r2SCAN+SOC predicts that the (100) TaP surface (space group I4₁md, no. 109) (5.0 Å film) has a work function φ of 4.8 eV.